First-principles data

When BaCu2Zn9 (I41/amd) is calculated with DFT-r2SCAN, the coherence length without defects in r2SCAN is 5298 nm, the London penetration depth without defects in r2SCAN is 60 nm, the product of λ and the phonons' mean square energy in r2SCAN is 77 meV² and the logarithmic mean energy of the phonons that couple in r2SCAN is 12.8 meV.
We ran DFT-r2SCAN on monoclinic Ho3Tm2S6 (C2/m) and found that its coherence length without defects in r2SCAN is 1650 nm, its London penetration depth without defects in r2SCAN is 51 nm, its product of λ and the phonons' mean square energy in r2SCAN is 180 meV² and its logarithmic mean energy of the phonons that couple in r2SCAN is 15.5 meV.
We ran DFT-r2SCAN on orthorhombic YZn10Al2 (Fmmm) and found that its coherence length without defects in r2SCAN is 4150 nm, its London penetration depth without defects in r2SCAN is 45 nm, its product of λ and the phonons' mean square energy in r2SCAN is 115 meV² and its logarithmic mean energy of the phonons that couple in r2SCAN is 12.1 meV.
When cubic Dy6ErS8 (Fm-3m) is calculated with DFT-r2SCAN, the coherence length without defects in r2SCAN is 2260 nm, the London penetration depth without defects in r2SCAN is 50 nm, the product of λ and the phonons' mean square energy in r2SCAN is 143 meV² and the logarithmic mean energy of the phonons that couple in r2SCAN is 13.9 meV.
We ran DFT-r2SCAN on hexagonal ZrRhSn (P-62c) and found that its coherence length without defects in r2SCAN is 264 nm, its London penetration depth without defects in r2SCAN is 120 nm, its product of λ and the phonons' mean square energy in r2SCAN is 98 meV² and its logarithmic mean energy of the phonons that couple in r2SCAN is 11.9 meV.
We ran DFT-r2SCAN on orthorhombic Ti3MoC3 (Cmcm) and found that its coherence length without defects in r2SCAN is 2001 nm, its London penetration depth without defects in r2SCAN is 77 nm, its product of λ and the phonons' mean square energy in r2SCAN is 679 meV², its logarithmic mean energy of the phonons that couple in r2SCAN is 30.3 meV and its depairing current density without defects is 1 MA/cm².
We ran DFT-r2SCAN on ZrGe3 (Cmcm) and found that its coherence length without defects in r2SCAN is 1452 nm, its London penetration depth without defects is 58 nm, its product of λ and the phonons' mean square energy in r2SCAN is 145 meV² and its logarithmic mean energy of the phonons that couple in r2SCAN is 16.2 meV.